DFT results

Within r2SCAN+rVV10, AgSeBr4 in C2/c is found to have a states at the Fermi level per eV per atom of its element (Ag 4d) of 0.17, a states at the Fermi level per eV per atom of its element (Se 4p) of 0.66 and a states at the Fermi level per eV per atom of its element (Br 4p) of 0.21. orthorhombic NiSrP$_{2}$ in No. 63 was studied in r²SCAN, where its states at the Fermi level per eV per atom of its element (Sr 4d) equals 0.12, its states at the Fermi level per eV per atom of its element (Ni 3d) equals 0.49 and its states at the Fermi level per eV per atom of its element (P 3p) equals 0.28. Within r²SCAN, rhombohedral Al$_{8}$C$_{3}$N$_{4}$ in No. 166 is found to have a states at the Fermi level per eV per atom of its element (Al 3p) of 0.035, a states at the Fermi level per eV per atom of its element (C 2p) of 0.28 and a states at the Fermi level per eV per atom of its element (N 2p) of 0.010. Within r²SCAN, orthorhombic Cu$_{2}$Ni$_{2}$La$_{3}$Ge$_{2}$Si$_{2}$ in No. 71 is found to have a states at the Fermi level per eV per atom of its element (Si 3p) of 0.41. Within r²SCAN, Nb5Al4 in P63/mcm is found to have a states at the Fermi level per eV per atom of its element (Nb 4d) of 0.72 and a states at the Fermi level per eV per atom of its element (Al 3p) of 0.20. Within r²SCAN, trigonal Al$_{6}$Zr$_{10}$O in No. 162 is found to have a states at the Fermi level per eV per atom of its element (Zr 4d) of 1.02, a states at the Fermi level per eV per atom of its element (Al 3p) of 0.46 and a states at the Fermi level per eV per atom of its element (O 2p) of 0.094. Within r²SCAN, MgZr5 in P4/mmm is found to have a states at the Fermi level per eV per atom of its element (Zr 4d) of 1.15. tetragonal AuPd$_{15}$Hf$_{4}$ in No. 123 was studied in r²SCAN, where its states at the Fermi level per eV per atom of its element (Hf 5d) equals 0.20, its states at the Fermi level per eV per atom of its element (Pd 4d) equals 0.11 and its states at the Fermi level per eV per atom of its element (Au 5d) equals 0.21.